First-principles data

PBEsol+D3(BJ) predicts that CuSrSb (P4/nmm) has a mean atomic volume of 23.4 Å³/atom. DFT-PBEsol predicts that Sn2Cu2Y (P4/nmm) has a mean atomic volume of 19.8 Å³/atom.